hydroxylated monoclinic HfO2(001), with 7.6 bridging OH per nm², surface Hf atom (bonded to 6 O, and to O of the adsorbate; 1.1 Å below the adsorbate-free surface's top heavy atom) beside the adsorbed product of the step O-H* + MoO2Cl2 → O-MoO2Cl* + HCl, coverage 0.95 per nm² / HSE06 ΔSCF on r²SCAN+rVV10 geometries (remark: its lab check passed, but had no case like this; its calibration, in a metal, may not carry over; the product may have lower forms; less sure for a transition metal in a compound) / core-level Hf 4f7/2 binding energy (from the vacuum level of the adsorbate-free surface, calibrated to one measured line): 21.25 eV
hydroxylated α-cristobalite SiO2(101) (single silanols, 4.9 OH/nm²), Hf atom (in Cl3H2HfO3Zr; bonded to 2 O and 3 Cl) of the adsorbed product of the step Zr-O-H* + HfCl4 → Zr-O-HfCl3* + HCl (earlier: ZrCl4 binds at O-H and loses Cl as HCl, then H2O replaces the grafted group's Cl with OH, releasing HCl (three times)), at a coverage of 0.61/nm² / HSE06 ΔSCF on r²SCAN+rVV10 geometries (remark: its lab check passed, but had no case like this; its calibration, in a metal, may not carry over; the product may have lower forms; less sure for a transition metal in a compound) / core-level Hf 4f7/2 binding energy (from the vacuum level of the adsorbate-free surface, calibrated to one measured line): 23.02 eV